{"compound": "H at an interstitial site in low-density amorphous InGaZnO₄, ρ = 4.75 g cm⁻³", "system": "defect charge -1, In–H bond of 1.72 Å, H to nearest O 2.83 Å", "method": "r2SCAN", "remark": "a learned potential made the glass; this method's wavenumbers just missed their lab check", "frequency of the highest harmonic H mode [cm^-1]": 1760, "QB(H) [e]": -0.33}